## Pb2LaF7 [P3m1, No. 156]
HSE06 results
average volume per atom: 15.7 Å3/atom

## SrSO4 [F-43m, No. 216]
HSE06 results
calculated band-gap energy: 5.54 eV

## ZrPd2Zn [P6_3/mmc, No. 194]
PBEsol results
mass per unit volume: 9.24 g/cm³
D(E_F): 0.54 per eV per atom

## Y2NiFeO6 [P2_1/c, No. 14]
r2SCAN results
largest local moment: 3.23 Bohr magnetons
μ_0M_s: 0.00 T
FM stabilisation energy against the most favourable competing order: -30.8 meV per magnetic atom